Computed values

Calculations on RaTlIO6 in #149 (calculated at 600 K) with r2SCAN meta-GGA yield a median heat-carrier MFP of 7.2 nm, a median group speed of heat-conducting phonon modes of 1.9 km/s and a median relaxation time τ of the heat carriers of 3.9 ps.

With r2SCAN meta-GGA, we obtain for Hf2GaN in P63/mmc a resistivity at 300 K with current parallel to a of 21 micro-ohm cm and a ρ (I ∥ c) at 300 K of 26 micro-ohm cm.